First-principles data

[PBEsol] Hf2GeC [P4/mmm, No. 123] (remark: doubtful: the cell and its end members may not have kept one structure): mixing enthalpy with respect to Fm-3m HfC and Fm-3m HfGe = 471.8 meV per atom